Computed values

wurtzite GaN with Mg on 16.7% of the cation sites and Hf on 16.7% of the cation sites, (0001) film at +2% biaxial strain, one quasi-random Ga32Mg8Hf8N48 cell by r2SCAN+rVV10 → cell volume per cation 24.74 Å^3, lattice constant ratio (c/a) 1.528, ū (cell-averaged internal parameter) 0.3916, mean biaxial stress (tension positive) 5.9 GPa
polar Pca2₁ phase of ZrO<sub>2</sub> with 3.12 cat.% Be and compensating vacancies on 1.56% of O sites, (001)-oriented film at -2% biaxial strain, single Zr<sub>31</sub>BeO<sub>63</sub> special quasirandom structure by r2SCAN+rVV10 → cell volume per cation 33.04 Å^3, mean polar displacement of the anions from their fluorite sites 0.275 Å, mean biaxial stress (tension positive) -9.2 GPa
polar orthorhombic (Pca21) ZrO2 with Al on 6.25% of the cation sites and Ta on 6.25% of the cation sites, (001) film at -2% biaxial strain, one quasi-random Zr28Al2Ta2O64 cell by r2SCAN+rVV10 → cell volume per cation 32.54 Å^3, mean polar displacement of the anions from their fluorite sites 0.279 Å, mean biaxial stress (tension positive) -8.9 GPa
o-Hf<sub>0.5</sub>Zr<sub>0.5</sub>O<sub>2</sub> (Pca2₁, polar), (011)-oriented film at +1% biaxial strain, single Hf<sub>16</sub>Zr<sub>16</sub>O<sub>64</sub> special quasirandom structure by r2SCAN+rVV10 → cell volume per cation 33.90 Å^3, mean polar displacement of the anions from their fluorite sites 0.280 Å, mean biaxial stress (tension positive) 3.7 GPa
wurtzite GaN with Be on 6.25% of the cation sites and compensating vacancies on 2.08% of the N sites, stress-free, one quasi-random Ga45Be3N47 cell, lowest unconstrained path found for polarization reversal in 48 formula units by r2SCAN+rVV10 → V/N<sub>cation</sub> at the transition state 22.86 Å^3, c/a ratio at the saddle point 1.652, calculated VBM–CBM gap (at the transition state) 1.1 eV
polar orthorhombic (Pca21) ZrO2 with Gd on 6.25% of the cation sites, Ce on 3.12% of the cation sites and compensating vacancies on 1.56% of the O sites, stress-free, one quasi-random Zr29Gd2CeO63 cell by r2SCAN+rVV10 → cell volume per cation 34.55 Å^3, mean polar displacement of the anions from their fluorite sites 0.257 Å
rock salt Al0.67Sc0.33N with In on 8.33% of the cation sites, stress-free, one quasi-random Al28Sc16In4N48 cell by r2SCAN+rVV10 → cell volume per cation 19.46 Å^3
orthorhombic HfO<sub>2</sub> (Pca21, No. 29) with 6.25% of its cations replaced by Sr, one (001) cation plane being filled before the adjacent one is started, and 3.12% of its O sites left vacant to balance the charge, fully relaxed Hf<sub>30</sub>Sr<sub>2</sub>O<sub>62</sub> supercell by r2SCAN+rVV10 → cell volume per cation 33.62 Å^3, mean polar displacement of the anions from their fluorite sites 0.255 Å
polar Pca2₁ phase of ZrO<sub>2</sub> with 6.25 cat.% Al and compensating vacancies on 1.56% of O sites, (001) film, in-plane biaxial strain 0%, a single quasi-random Zr<sub>30</sub>Al<sub>2</sub>O<sub>63</sub> configuration, best (lowest) unconstrained path found for reversing P in 32 f.u. by r2SCAN+rVV10 → V/N<sub>cation</sub> at the transition state 33.66 Å^3, calculated VBM–CBM gap (at the transition state) 4.0 eV
polar Pca2₁ phase of ZrO<sub>2</sub> with 3.12 cat.% Ba and compensating vacancies on 1.56% of O sites, polar-phase (111) in-plane lattice, ε<sub>∥</sub> = -1%, this phase in its lowest-energy epitaxial orientation, single quasirandom Zr<sub>31</sub>BaO<sub>63</sub> supercell by r2SCAN+rVV10 → cell volume per cation 33.79 Å^3, mean biaxial stress (tension positive) -3.9 GPa
Ga<sub>0.75</sub>Sc<sub>0.25</sub>N (wurtzite), Lu content 4.17% of cation sites, no applied stress, one quasirandom Ga<sub>34</sub>Sc<sub>12</sub>Lu<sub>2</sub>N<sub>48</sub> supercell, single-domain homogeneous reversal by way of the h-BN-type structure by r2SCAN+rVV10 → V/N<sub>cation</sub> at the transition state 23.43 Å^3, c/a ratio at the saddle point 1.330, calculated VBM–CBM gap (at the transition state) 1.9 eV
Hf<sub>0.5</sub>Zr<sub>0.5</sub>O<sub>2</sub> (Pca2₁) doped with Ge at 6.25% of the cation sublattice, (001) layer under equibiaxial strain of -1%, one Hf<sub>15</sub>Zr<sub>15</sub>Ge<sub>2</sub>O<sub>64</sub> special quasi-random cell, domain-wall-free switching with interchange of spacer and polar sublayers by r2SCAN+rVV10 → V/N<sub>cation</sub> at the transition state 32.96 Å^3, calculated VBM–CBM gap (at the transition state) 4.6 eV
wurtzite Al<sub>0.75</sub>Sc<sub>0.25</sub>N with substitutional Be on 12.5% of cations, charge-compensated by N vacancies on 4.17% of the N sublattice, stress-free, Al<sub>30</sub>Sc<sub>12</sub>Be<sub>6</sub>N<sub>46</sub> SQS supercell, one configuration by r2SCAN+rVV10 → cell volume per cation 22.05 Å^3, lattice constant ratio (c/a) 1.549, ū (cell-averaged internal parameter) 0.3923
layered hexagonal GaN doped with 33.3 cat% Er, held flat, stress-free, Ga<sub>32</sub>Er<sub>16</sub>N<sub>48</sub> SQS supercell, one configuration by r2SCAN+rVV10 → cell volume per cation 25.63 Å^3, lattice constant ratio (c/a) 1.351
cation-codoped polar orthorhombic HfO<sub>2</sub> containing La (3.12% of cation sites) and Ta (3.12% of cation sites), 0 GPa, one Hf<sub>30</sub>LaTaO<sub>64</sub> quasirandom supercell, spatially uniform +P to −P switching, cross-plane oxygen motion through Pbcm by r2SCAN+rVV10 → V/N<sub>cation</sub> at the transition state 32.65 Å^3, calculated VBM–CBM gap (at the transition state) 4.2 eV
monoclinic HfO<sub>2</sub> (P21/c), on a (111) polar-phase template at -2% epitaxial strain, each phase in its own minimum-energy orientation by r2SCAN+rVV10 (remark: the monoclinic phase is strongly distorted) → cell volume per cation 34.14 Å^3, mean biaxial stress (tension positive) -3.7 GPa
polar Pca2₁ phase of ZrO<sub>2</sub> with 9.38 cat.% Ba and compensating vacancies on 4.69% of O sites, 0 GPa, one Zr<sub>29</sub>Ba<sub>3</sub>O<sub>61</sub> quasirandom supercell, spatially uniform +P to −P switching, cross-plane oxygen motion through Pbcm by r2SCAN+rVV10 (remark: the polar phase is strongly distorted; includes an atom's hop to another site) → V/N<sub>cation</sub> at the transition state 34.67 Å^3, calculated VBM–CBM gap (at the transition state) 3.9 eV
t-phase ZrO<sub>2</sub> (space group P42/nmc), on a (111) polar-phase template at +3% epitaxial strain, each phase in its own minimum-energy orientation by r2SCAN+rVV10 (remark: the tetragonal cell is distorted, and is tetragonal only on average; the atoms moved further after the cell was relaxed, which leaves some stress) → cell volume per cation 34.64 Å^3, mean biaxial stress (tension positive) 2.8 GPa
sphalerite-type GaN with Gd occupying 8.33% of the cation sublattice, stress-free, Ga<sub>44</sub>Gd<sub>4</sub>N<sub>48</sub> SQS supercell, one configuration by r2SCAN+rVV10 → cell volume per cation 23.65 Å^3
t-phase Hf<sub>0.5</sub>Zr<sub>0.5</sub>O<sub>2</sub> (P42/nmc) with 6.25% Al (cation-site basis) and 1.56% compensating O vacancies (O-site basis), polar-phase (001) in-plane lattice, ε<sub>∥</sub> = -2%, this phase in its lowest-energy epitaxial orientation, single quasirandom Hf<sub>15</sub>Zr<sub>15</sub>Al<sub>2</sub>O<sub>63</sub> supercell by r2SCAN+rVV10 → cell volume per cation 32.17 Å^3, mean biaxial stress (tension positive) -8.4 GPa
GaN (wurtzite), Lu content 16.7% of cation sites, (0001)-oriented film at 0% biaxial strain, single Ga<sub>40</sub>Lu<sub>8</sub>N<sub>48</sub> special quasirandom structure by r2SCAN+rVV10 → cell volume per cation 24.14 Å^3, lattice constant ratio (c/a) 1.602, ū (cell-averaged internal parameter) 0.3811, mean biaxial stress (tension positive) 0.0 GPa
Li-V co-doped wurtzite AlN with 4.17% Li and 4.17% V on the cation sites, stress-free, Al<sub>44</sub>Li<sub>2</sub>V<sub>2</sub>N<sub>48</sub> SQS supercell, one configuration by r2SCAN+rVV10 → cell volume per cation 20.87 Å^3, lattice constant ratio (c/a) 1.595, ū (cell-averaged internal parameter) 0.3826
Al,Sc-codoped polar orthorhombic (Pca2_1) HfO<sub>2</sub> with Al on 6.25% and Sc on 6.25% of the cation sites and compensating vacancies on 3.12% of the O sites, zero pressure, single Hf<sub>28</sub>Al<sub>2</sub>Sc<sub>2</sub>O<sub>62</sub> SQS realization, lowest switching path found with all atoms free to move independently, 32 f.u. by r2SCAN+rVV10 → V/N<sub>cation</sub> at the transition state 32.75 Å^3, calculated VBM–CBM gap (at the transition state) 4.7 eV
Al<sub>0.67</sub>Sc<sub>0.33</sub>N (wurtzite), B content 16.7% of cation sites, (0001) film, in-plane biaxial strain +1%, a single quasi-random Al<sub>24</sub>Sc<sub>16</sub>B<sub>8</sub>N<sub>48</sub> configuration, best (lowest) unconstrained path found for reversing P in 48 f.u. by r2SCAN+rVV10 → V/N<sub>cation</sub> at the transition state 22.09 Å^3, c/a ratio at the saddle point 1.485, calculated VBM–CBM gap (at the transition state) 2.0 eV
wurtzite GaN with Sc on 16.7% of the cation sites, with the dopants confined to every second basal plane, stress-free, Ga40Sc8N48 cell, uniform polarization reversal through the layered hexagonal structure by r2SCAN+rVV10 → V/N<sub>cation</sub> at the transition state 22.72 Å^3, c/a ratio at the saddle point 1.355, calculated VBM–CBM gap (at the transition state) 1.6 eV
Co-substituted Pbca ZrO<sub>2</sub> (antipolar orthorhombic), Co/(all cations) = 3.12%, compensating O vacancy site fraction = 1.56%, stress-free, Zr<sub>31</sub>CoO<sub>63</sub> SQS supercell, one configuration by r2SCAN+rVV10 → cell volume per cation 33.63 Å^3, N↑ − N↓ spin moment per cell, starting from parallel spins 3 Bohr magnetons
wurtzite Al0.67Sc0.33N with Mg on 4.17% of the cation sites and O on 4.17% of the anion sites, stress-free, one quasi-random Al30Sc16Mg2N46O2 cell by r2SCAN+rVV10 → cell volume per cation 23.09 Å^3, lattice constant ratio (c/a) 1.512, ū (cell-averaged internal parameter) 0.3995
Y,Ti-codoped polar orthorhombic (Pca2_1) ZrO<sub>2</sub> with Y on 6.25% and Ti on 3.12% of the cation sites and compensating vacancies on 1.56% of the O sites, fully relaxed, one Zr<sub>29</sub>Y<sub>2</sub>TiO<sub>63</sub> SQS, uniform switching through the tetragonal P4_2/nmc structure by r2SCAN+rVV10 → V/N<sub>cation</sub> at the transition state 34.08 Å^3, calculated VBM–CBM gap (at the transition state) 3.2 eV
sphalerite-type Al<sub>0.67</sub>Sc<sub>0.33</sub>N with Lu occupying 12.5% of the cation sublattice, stress-free, Al<sub>26</sub>Sc<sub>16</sub>Lu<sub>6</sub>N<sub>48</sub> SQS supercell, one configuration by r2SCAN+rVV10 → cell volume per cation 24.65 Å^3
antipolar orthorhombic (Pbca) ZrO2 with Si on 3.12% of the cation sites and uncompensated vacancies on 1.56% of the O sites, stress-free, one quasi-random Zr31SiO63 cell by r2SCAN+rVV10 → cell volume per cation 33.70 Å^3
sphalerite-type GaN with Nd occupying 33.3% of the cation sublattice, stress-free, Ga<sub>32</sub>Nd<sub>16</sub>N<sub>48</sub> SQS supercell, one configuration by r2SCAN+rVV10 → cell volume per cation 27.55 Å^3
wurtzite ZnO doped with Mg (25% of all cation sites), with the dopants filling adjacent c-planes in sequence, mechanically free, Zn<sub>36</sub>Mg<sub>12</sub>O<sub>48</sub> cell, homogeneous polarity inversion along the layered hexagonal pathway by r2SCAN+rVV10 → V/N<sub>cation</sub> at the transition state 22.52 Å^3, c/a ratio at the saddle point 1.327, calculated VBM–CBM gap (at the transition state) 1.8 eV